First-principles data

## indium gallium oxide (amorphous, 1 In per 5 Ga), O atom (neighbours Ga at 1.85 Å (which has 4 O), Ga at 1.93 Å (5 O), Ga at 1.99 Å (4 O); 2.76 Å from the defect) at an O vacancy holding one H (charge 0; as H on metal; the missing O was bonded to 3 Ga; nearest metals Ga at 1.8 Å, Ga at 2.1 Å, Ga at 2.1 Å, In at 3.2 Å and Ga at 3.4 Å)
r2SCAN results
remark: a learned potential made the glass; it may ionize in a larger cell; this form is never the stable one in HSE06
N_s↑ − N_s↓ in the atom's PAW sphere: 0.008 electrons
p component of the local spin magnetization in the PAW sphere: 0.027 electrons

## gallium zinc oxide (amorphous, 1 Ga per 1 Zn), Zn atom (neighbours O at 1.95, 1.98, 1.98 and 2.13 Å; nearest metal Zn at 2.66 Å; 4.02 Å from the defect) at an O vacancy holding one H (charge 0; as H on metal; the missing O was bonded to 1 Ga and 3 Zn; nearest metals Zn at 1.9 Å, Zn at 2.1 Å, Ga at 2.1 Å, Zn at 3.0 Å and Ga at 3.3 Å)
r2SCAN results
remark: a learned potential made the glass; the structure isn't a minimum in HSE06; it may ionize in a larger cell; this form is never the stable one in HSE06
N_s↑ − N_s↓ in the atom's PAW sphere: 0.018 electrons
p component of the local spin magnetization in the PAW sphere: 0.009 electrons
atomic d spin population ρ_d within the PAW radius: 0.007 electrons

## amorphous In-Ga-Zn oxide (In:Ga:Zn = 1:1:4), O atom (neighbours Ga at 1.84 Å (which has 4 O), Ga at 1.85 Å (3 O), Zn at 1.95 Å (4 O); 2.91 Å from the defect) at an O vacancy with one H 2.5 Å away (charge 0; as H on metal; the missing O was bonded to 1 In, 1 Ga and 2 Zn; the metals nearest to the vacant site are Ga at 1.8 Å, Zn at 2.1 Å, In at 2.4 Å, Zn at 2.5 Å and Ga at 3.3 Å)
HSE06 on r2SCAN geometries results
remark: a learned potential made the glass; this form is never the stable one in HSE06
N_s↑ − N_s↓ in the atom's PAW sphere: 0.004 electrons
p component of the local spin magnetization in the PAW sphere: 0.058 electrons

## amorphous mixed oxide of indium, gallium and zinc in the atomic proportions 1:1:2, O atom (neighbours Ga at 1.87 Å (which has 4 O), Zn at 1.94 Å (3 O), Zn at 2.11 Å (4 O), In at 2.26 Å (5 O); 2.51 Å from the defect) at an O vacancy with one H 2.1 Å away (charge 0; as H on metal; the missing O was bonded to 1 In, 1 Ga and 2 Zn; the metals nearest to the vacant site are Zn at 1.6 Å, Zn at 1.9 Å, In at 2.2 Å, Ga at 3.0 Å and Ga at 3.5 Å)
HSE06 on r2SCAN geometries results
remark: a learned potential made the glass; it may ionize in a larger cell; this form is never the stable one in HSE06
N_s↑ − N_s↓ in the atom's PAW sphere: 0.003 electrons
p component of the local spin magnetization in the PAW sphere: 0.023 electrons

## amorphous Ga2O3, Ga atom (neighbours O at 1.83, 1.87, 1.87 and 1.88 Å; nearest metal Ga at 2.97 Å; 4.08 Å from the defect) at an O vacancy with one H 3.4 Å away (charge 0; as H on metal; the missing O was bonded to 3 Ga; the metals nearest to the vacant site are Ga at 2.2 Å, Ga at 2.4 Å, Ga at 2.6 Å, Ga at 3.1 Å and Ga at 3.3 Å)
LAK on r2SCAN geometries results
remark: a learned potential made the glass; this form is never the stable one in HSE06
N_s↑ − N_s↓ in the atom's PAW sphere: 0.002 electrons
p component of the local spin magnetization in the PAW sphere: 0.003 electrons
atomic d spin population ρ_d within the PAW radius: 0.001 electrons

## amorphous mixed oxide of indium, gallium and zinc in the atomic proportions 1:4:1, H atom (neighbours Ga at 1.68 Å (which has 4 O), In at 2.02 Å (5 O); nearest O at 2.60 and 2.85 Å) at an O vacancy holding one H (charge 0; as H on metal; the missing O was bonded to 1 In, 1 Ga and 1 Zn; nearest metals In at 1.9 Å, Ga at 1.9 Å, Zn at 2.3 Å, Ga at 3.5 Å and Ga at 3.7 Å)
r2SCAN results
remark: a learned potential made the glass; it may ionize in a larger cell; this form is never the stable one in HSE06
N_s↑ − N_s↓ in the atom's PAW sphere: 0.013 electrons

## gallium zinc oxide (amorphous, 2 Ga per 1 Zn), Ga atom (neighbours O at 1.80, 1.80 and 1.92 Å; nearest metal Ga at 2.80 Å; 1.65 Å from the defect) with the most spin in its sphere at an O vacancy with one H 3.6 Å away (charge 0; as H on metal; the missing O was bonded to 2 Ga and 1 Zn; the metals nearest to the vacant site are Ga at 1.6 Å, Ga at 1.8 Å, Zn at 2.1 Å, Ga at 3.2 Å and Ga at 3.3 Å)
r2SCAN results
remark: a learned potential made the glass; this form is never the stable one in HSE06
N_s↑ − N_s↓ in the atom's PAW sphere: 0.055 electrons
p component of the local spin magnetization in the PAW sphere: 0.093 electrons
atomic d spin population ρ_d within the PAW radius: 0.015 electrons

## indium gallium oxide (amorphous, 1 In per 2 Ga), In atom (neighbours O at 2.11, 2.13, 2.25, 2.26, 2.27 and 2.50 Å; nearest metal Ga at 3.10 Å; 4.33 Å from the defect) at an O vacancy holding one H (charge 0; as H on metal; the missing O was bonded to 4 Ga; nearest metals Ga at 1.7 Å, Ga at 2.0 Å, Ga at 2.1 Å, Ga at 2.1 Å and Ga at 3.3 Å)
r2SCAN results
remark: a learned potential made the glass; this form is never the stable one in HSE06
N_s↑ − N_s↓ in the atom's PAW sphere: 0.006 electrons
p component of the local spin magnetization in the PAW sphere: 0.003 electrons
atomic d spin population ρ_d within the PAW radius: 0.001 electrons